Formula, System, Theory, Remark, "Solute segregation energy, referenced to a substitutional site in bulk Mo (negative values favour segregation) [eV]"
Mg at the Σ3 (111)[1-10] symmetric tilt grain boundary in bcc Mo, "substituting for Mo 2.9 Å from the boundary plane, one solute atom per 0.69 nm²", r2SCAN, this method missed its lab check, 0.16